DFT results

Formula, Case, Method, Remark, Result
clean (110)-oriented RuAl surface, "surface Ru atom (bonded to 6 Al and 4 Ru, and to Ru of the adsorbate; level with the adsorbate-free surface's top heavy atom) beside intact adsorbed RuCp2, adsorbed at an areal density of 1.00/nm²", r2SCAN ΔSCF on r2SCAN+rVV10 geometries, "its lab check passed, but had no case like this; partly dissociated, with a bond stretched by over 18%; at best metastable, as a reacted form is lower", core-level Ru 3d5/2 binding-energy shift (relative to the substrate's own line) 0.17 eV; initial-state part of the Ru 3d5/2 shift (relative to the substrate's own line) 0.36 eV; final-state (screening) part of the Ru 3d5/2 shift (relative to the substrate's own line) -0.19 eV
bare (001) surface of monoclinic HfO2, "Ru atom (bonded to 7 C, and to O of the surface) of intact adsorbed Ru(EtCp)2, adsorbed at an areal density of 0.95/nm²", r2SCAN ΔSCF on r2SCAN+rVV10 geometries, "not checked against measurements; the surface is metastable, as it has a lower form; partly dissociated, with a bond stretched by over 18%; a bond of the surface opens; less sure for a transition metal in a compound", core-level Ru 3d5/2 binding-energy shift (relative to Ru bonded to 10 C in gaseous Ru(EtCp)2) 0.52 eV; initial-state part of the Ru 3d5/2 shift (relative to Ru bonded to 10 C in gaseous Ru(EtCp)2) 1.41 eV; final-state (screening) part of the Ru 3d5/2 shift (relative to Ru bonded to 10 C in gaseous Ru(EtCp)2) -0.89 eV
bare W(110), "Ru atom (bonded to 6 C, and to 4 W of the surface) of intact adsorbed Ru(EtCp)2, coverage 0.88 per nm²", PBEsol ΔSCF on r2SCAN+rVV10 geometries, "not checked against measurements; partly dissociated, with a bond stretched by over 18%; less sure for a transition metal in a compound", "core-level Ru 3d5/2 binding-energy shift (relative to Ru bonded to 10 C in gaseous Ru(EtCp)2, after adding the adsorbate-free surface's work function) -0.57 eV"
hydroxylated α-Al2O3 (0001) facet with bridge-bonded OH at a surface concentration of 15.3/nm², "Ru atom (in a molecule with no bond to the surface; bonded to 10 C) of intact adsorbed (2,4-dimethylpentadienyl)(ethylcyclopentadienyl)ruthenium, adsorbed at an areal density of 0.73/nm²", PBEsol ΔSCF on r2SCAN+rVV10 geometries, not checked against measurements; less sure for a transition metal in a compound, core-level Ru 3d5/2 binding-energy shift (relative to Ru bonded to 10 C in gaseous Ru(EtCp)(dmpd)) -0.84 eV
uncovered (111) face of rhodium, "Ru atom (bonded to 6 C, and to 4 Rh of the surface) of intact adsorbed RuCp2, adsorbed at an areal density of 1.01/nm²", r2SCAN ΔSCF on r2SCAN+rVV10 geometries, "not checked against measurements; partly dissociated, with a bond stretched by over 18%; at best metastable, as a reacted form is lower; less sure for a transition metal in a compound", "core-level Ru 3d5/2 binding-energy shift (relative to Ru bonded to 10 C in gaseous RuCp2, after adding the adsorbate-free surface's work function) -0.88 eV; initial-state part of the Ru 3d5/2 shift (relative to Ru bonded to 10 C in gaseous RuCp2, after adding the adsorbate-free surface's work function) 2.34 eV; final-state (screening) part of the Ru 3d5/2 shift (relative to Ru bonded to 10 C in gaseous RuCp2, after adding the adsorbate-free surface's work function) -3.22 eV"